First-principles data

Q: What does MACE-MPA-0 (machine-learned potential) give for Ca2TiSnPN3 (space group Pm)?
A: The incompressibility is 93 GPa.

Q: What does r2SCAN meta-GGA give for CsNa2AsO4 (space group I-42m)?
A: The calculated electronic band gap is 4.09 eV.

Q: What does r2SCAN meta-GGA give for Ge4Si5C3 (space group Cm) (at 4 GPa)?
A: The unit-cell parameter a is 21.21 Å, the lattice constant b is 3.764 Å, the length of lattice vector c is 5.380 Å, the ρ_calc is 3.633 g/cc, the mean nearest-neighbour distance is 1.933 Å and the ΔV/V is -7.640 %.

Task: estimate the DFT-LDA result for Nb4CrFeB4 (space group P4/m).
Answer: cell volume per atom 10.9 Å³/atom

Q: What does DFT (PBEsol) give for Ag5Cu3 (space group P2/m) (+1.6% biaxial strain in the (001) plane)?
A: The near-Fermi-level density of states (DOS, window half-width ≈ 0.2 eV) is 0.311 states/eV per atom, the strain-induced change in total energy is 3.348 meV atom⁻¹ and the half-trace of the in-plane stress tensor (compression negative) is 1.927 GPa.

Task: estimate the DFT (PBEsol) result for Rb3Na3Cd6AsP5 (space group P31m) (remark: doubtful: the gap is so narrow that the bands may be inverted).
Answer: harmonic mean of the directional hole effective masses 0.069 m₀

Q: What does HSE06 hybrid DFT give for Pt3AlNi4 (space group Pmm2)?
A: The calculated electronic band gap is 0.00 eV.

Task: estimate the DFT (PBEsol) result for Rh3PtCu4 (space group P2/m) (at 4 GPa).
Answer: cell volume per atom 12.6 Å³/atom